DFT results

gaseous SiH2F2, at 10 Pa with 100 Pa N2 as the bath gas by unimolecular rate theory on ωB97M(2)//PBE0-D3(BJ) (remark: the same calculation in ωB97M-V missed its lab check on main-group rates) => log10 of the total first-order rate constant for one-step unimolecular decomposition, in s⁻¹, at 100 °C -38.1, log10 of the total first-order rate constant for one-step unimolecular decomposition, in s⁻¹, at 200 °C -27.1, log10 of the total first-order rate constant for one-step unimolecular decomposition, in s⁻¹, at 300 °C -20.0, log10 of the total first-order rate constant for one-step unimolecular decomposition, in s⁻¹, at 400 °C -15.0
bare Rh(111), N atom (bonded to 3 Rh of the surface) of reacted NF3 (split into N (on Rh) and 3 × F (on Rh)), coverage 1.01 per nm² by RPBE ΔSCF on r2SCAN+rVV10 geometries (remark: its lab check passed, but had no case like this; other products may be lower) => N 1s BE (vs. EF, one-point calibration to experiment) 397.43 eV
α-Al2O3, Mo substitutional on Al, charge +3, atom: Mo with 6 O at 1.83 to 1.99 Å, part of the defect by PBEsol ΔSCF on r2SCAN geometries (remark: such values missed their lab check, which had only other elements; less sure, as charge may have moved towards the hole) => Mo 3d core-level shift with respect to the molybdenum interstitial in the 0 charge state 9.12 eV
H interstitial defect in a low-density amorphous InGaZnO4 network (5.24 g cm⁻³), independent structural model 4 with 168 atoms by DD-PBE0 (remark: a learned potential made the glass; the activation energy is too high, to judge by measurements; the highest saddle's energy is only estimated) => effective long-range hopping barrier with the deepest site as energy zero, charge +1 1.34 eV
L12 YPt3 by RPBE => length of lattice vector a 4.153 angstrom [measured: a = 4.075 Å (ordered Cu3Au type)]
Si(100) (2×1) reconstructed surface with every dimer atom capped by one H, H2 adsorbed, in-plane cell area 1.18 nm², pressure of the gas 10 Pa by transition-state theory on ωB97M-V//r2SCAN+rVV10 (remark: not checked against measurements) => log10 of the equilibrium fractional coverage by the intact molecule at 250 °C, ignoring reactions -7.3
pseudomorphic Pt on Pd(111) by r2SCAN+rVV10 (remark: this method missed its lab check on wetting; the slab's magnetism may be an artefact) => energy change per atom on transferring metal from its unstrained bulk to monolayer 1 (negative when it wets) -0.03 eV, γ(1 ML/substrate) − γ(bare substrate), with μ_metal = E_bulk -0.07 J/m^2, Eb per atom at 1 ML vs. free atoms (positive = bound) 6.14 eV
one Ag atom on free-standing single-layer 1H-MoS2 with 2 S vacancies at nearest separation across the two faces, at +2% (tensile) biaxial strain by r2SCAN+rVV10 (remark: this method missed its lab check) => binding strength at the deepest site, measured from the isolated atom (positive if bound) 2.76 eV, energy at the top of the pass-through barrier, relative to the atom far from the sheet 0.12 eV, most favorable site energy measured from bulk silver 0.41 eV, ETS for penetration vs. bulk Ag 3.29 eV, energy of the most strongly bound site measured from the adatom state on the pristine sheet -1.90 eV, transition-state energy of through-layer migration, adatom on the pristine layer as reference 0.98 eV
gas-phase reaction Al(CH2SiMe3)Cl2 → AlCl2 + CH2SiMe3 by PBE0-D3(BJ) => Al-C bond length to the leaving ligand in the reactant 1.915 angstrom, total Wiberg-Mayer bond order to the leaving ligand 0.84, inverse compliance constant of the breaking bond 250 N/m, Bader charge of the leaving ligand in the reactant -0.70 e, electronic bond dissociation energy without fragment relaxation 393 kJ/mol
a-InGaZnO (In:Ga:Zn = 3:1:2), Zn atom (bonded to 4 O; to 5 O without the defect; 2.20 Å from the defect) at an O vacancy (charge +2; the missing O was bonded to 1 In and 3 Zn; nearest metals Zn at 2.2 Å, In at 2.3 Å, Zn at 2.5 Å, Zn at 2.5 Å and Zn at 3.4 Å) by DFT (r2SCAN) (remark: such values missed their lab check; a learned potential made the glass) => C_Q (e²qQ/h) of ⁶⁷Zn 25.3 MHz, quadrupolar asymmetry parameter ηQ 0.56
anatase TiO2, pair made of a N substitutional on O and H at an interstitial site, charge 0, Cs symmetry, local vibrational mode: the highest of 2, mainly a stretch of N-H by PBEsol at r2SCAN's lattice => vibrational frequency in the harmonic approximation 3225 1/cm
the gas-phase dissociative electron attachment e⁻ + Si(NCO)4 → Si(NCO)3⁻ + NCO by PBE0-D3(BJ)//ωB97X-D3(BJ) (remark: not checked against measurements) => thermodynamic threshold (T = 0 K) 2.48 eV